Simulation summary

amorphous SiO2 surface with 4.1 OH nm⁻², etch step (*O)3Si(OH) + HF(g) + MeOH(g) → (*O)3SiF + CH3OH(g) + H2O(g) (HF replacing OH, with MeOH as the proton's relay), Si site with initial Si–O bond lengths of 1.59, 1.61, 1.64 and 1.65 Å, cell area 1.45 nm² / r²SCAN+rVV10 (remark: this method missed its lab check on barriers; one patch of a glass that a learned potential made; one site of one small amorphous model; the surface is metastable, as it has a lower form) / E(TS) − E(adsorbed state): 0.88 eV / transition-state energy vs. reactants at infinite separation: -0.66 eV / Ea,rev (from the adsorbed products): 0.35 eV